Experiment gives unstrained CdAs2 (I4122) a band gap of 1.0 eV (298 K). Within DFT (PBEsol), tetragonal CdAs2 (cadmium diarsenide) [I4122, No. 98] ((110) plane strained biaxially by -1.5%) is found to have a theoretical energy band gap of 0.3 eV.

Al5P3Sb2 [R3m] was studied in HLE17, where its theoretical energy band gap equals 1.1 eV.

rhombohedral Mg3 S5 Se2 Zn4 [R3m, No. 160] was studied in hybrid DFT (HSE06), where its theoretical energy band gap equals 3.0 eV.

Within hybrid DFT (HSE06), rhombohedral Cl3 In1 K1 [R3, No. 146] ((0001) plane strained biaxially by -0.5%) is found to have a theoretical energy band gap of 3.0 eV.

tetragonal In1 La1 Mg1 Zn2 [I-4m2, No. 119] was studied in HISS, where its theoretical energy band gap equals 0.0 eV.

trigonal Ge3 Pb1 Si2 [P3m1, No. 156] (at the lattice parameters of SnSi2Ge3) was studied in hybrid DFT (HSE06), where its theoretical energy band gap equals 0.0 eV.

tetragonal Co1 Pt1 Si2 Sr2 [P-4m2, No. 115] was studied in DFT (r2SCAN), where its theoretical energy band gap equals 0.0 eV.

Within AM05, orthorhombic Cu1 Ir1 Ti1 [Cmcm, No. 63] (at the lattice parameters of TiCoCu) is found to have a theoretical energy band gap of 0.0 eV.